Computed values

TaNbW8Mo2 (Cm, monoclinic)
functional: DFT-LDA
remark: doubtful: it includes the strain energy of another functional's geometry
enthalpy of mixing ΔH_mix from the Amm2 end members NbW4Mo and TaW4Mo: 0.132 meV atom⁻¹